Computed values

At the RPBE level, interstitial C at the asymmetric 52.2° grain boundary (3 -4 0)/(2 -11 10) (Σ75) in bcc Mo (site ranked 11 of 140 from the most stable by a learned potential, 0.67 solute atoms per nm²) (remark: not checked against measurements) shows a segregation energy, E<sub>seg</sub> = E(segregated) − E(most stable site in bulk Mo) of -1.47 eV.